CdZn3Te4 (I-42m, #121), carriers: electrons; full matrix elements in PBEsol, on HSE06's bands; full-matrix-element electron mobility 1300 cm2/V·s
Zn4SiO6 (P3, #143), carriers: electrons; full matrix elements in PBEsol, on HSE06's bands; full-matrix-element electron mobility 91 cm2/V·s
GeSi7C8 (C2); full matrix elements in PBEsol, on HSE06's bands; full-matrix-element electron mobility 2000 cm2/V·s; mobility of holes computed using the full matrix elements 250 cm2/V·s
B2AsP (Pna21, #33); full matrix elements in PBEsol, on HSE06's bands; full-matrix-element electron mobility 600 cm2/V·s
Th3P4-type Ti3N4, carriers: electrons; full matrix elements in PBEsol, on HSE06's bands; full-matrix-element electron mobility 490 cm2/V·s
CuBe2BS4 (I-42m), carriers: electrons; full matrix elements in PBEsol, on HSE06's bands; full-matrix-element electron mobility 550 cm2/V·s
CdZnSe2 (P3m1, #156), carriers: electrons; full matrix elements in PBEsol, on HSE06's bands; full-matrix-element electron mobility 850 cm2/V·s
SiBCP (P3m1, #156), carriers: electrons; full matrix elements in PBEsol, on HSE06's bands; full-matrix-element electron mobility 1400 cm2/V·s
PrBiO3 (R3c); full matrix elements in PBEsol, on HSE06's bands; full-matrix-element electron mobility 12 cm2/V·s
SrSnN2 (R-3m, #166), carriers: electrons; full matrix elements in PBEsol, on HSE06's bands; full-matrix-element electron mobility 930 cm2/V·s
famatinite-type InGa3N4, carriers: electrons; full matrix elements in PBEsol, on HSE06's bands; full-matrix-element electron mobility 2400 cm2/V·s
Nd2O3 (P-3m1), carriers: electrons; full matrix elements in PBEsol, on HSE06's bands; full-matrix-element electron mobility 31 cm2/V·s